DFT results

## CuGe5Ni4ScTi4 in R3m
DFT-HSE06 results
E_form: -0.71 eV per atom

## Cs4SnTe4 in P-43n
r2SCAN+rVV10 results
E_form: -1.07 eV per atom